{"formula": "Dy2SrO4", "sg": "Pnma", "xc": "r2SCAN meta-GGA", "bulk modulus [GPa]": 122}
{"formula": "Ni4DyAs2", "sg": "P42/mnm", "xc": "r2SCAN meta-GGA", "bulk modulus [GPa]": 162}
{"formula": "Nb2Hf3B6", "sg": "Cmmm", "xc": "r2SCAN meta-GGA", "bulk modulus [GPa]": 240}
{"formula": "C6H4N10S2Zn", "sg": "C2/c", "xc": "r2SCAN+rVV10", "bulk modulus [GPa]": 16}
{"formula": "pyroxene-type FeGeO3", "xc": "r2SCAN+U", "bulk modulus [GPa]": 125, "experiment": "FeGeO3 (phase not stated): bulk modulus 90 GPa"}
{"formula": "Y4IrSi3", "sg": "Pmm2", "xc": "r2SCAN meta-GGA", "bulk modulus [GPa]": 95}
{"formula": "AgHg2GaTe4", "sg": "I-42m", "xc": "r2SCAN+rVV10", "bulk modulus [GPa]": 46}
{"formula": "Zn12CoMg", "sg": "C2/m", "xc": "r2SCAN meta-GGA", "bulk modulus [GPa]": 92}
{"formula": "Ta2Sn2O7", "sg": "Fd-3m", "xc": "r2SCAN meta-GGA", "bulk modulus [GPa]": 166}
{"formula": "Pd2PtSn", "sg": "P4/mmm", "xc": "r2SCAN meta-GGA", "bulk modulus [GPa]": 184}
{"formula": "Co2Te3", "sg": "R-3c", "xc": "r2SCAN meta-GGA", "bulk modulus [GPa]": 74}
{"formula": "Ho2BaS4", "sg": "Pnma", "xc": "r2SCAN+rVV10", "bulk modulus [GPa]": 68}
{"formula": "Y2Ni4RuGe3", "sg": "P-4m2", "xc": "r2SCAN meta-GGA", "bulk modulus [GPa]": 142}
{"formula": "C8H6N6O5", "sg": "P-1", "xc": "r2SCAN+rVV10", "bulk modulus [GPa]": 14}
{"formula": "Pt2Th", "sg": "I4/mmm", "xc": "r2SCAN meta-GGA", "bulk modulus [GPa]": 159}
{"formula": "rock-salt LiBr", "sg": "Fm-3m", "xc": "r2SCAN meta-GGA", "bulk modulus [GPa]": 28, "experiment": "bulk modulus 23.8 GPa (NaCl structure, 298 K, adiabatic)"}